- AlZnRh4Sc2 (No. 166), constrained to the Sc2Rh4ZnSn lattice: PET-OMat-S (machine-learned potential) bulk modulus B0 122 GPa
- Hg2Zn3S2Se3 (Imm2): PET-OMat-S (machine-learned potential) bulk modulus B0 53 GPa
- PdFeO2 (R-3m): PET-OMat-S (machine-learned potential) bulk modulus B0 147 GPa
- Ni2Pd2Co3Mn (No. 115): PET-OMat-S (machine-learned potential) bulk modulus B0 158 GPa
- RbNa3Ga4H4 (Pm): SevenNet-0 (machine-learned potential) bulk modulus B0 14 GPa
- ZnCuCaGe2 (No. 119): HSE bulk modulus B0 73 GPa
- ZnFeMnMo (No. 216): GGA-PBEsol bulk modulus B0 243 GPa
- In2AuIrMg4 (No. 187): GGA-PBEsol bulk modulus B0 82 GPa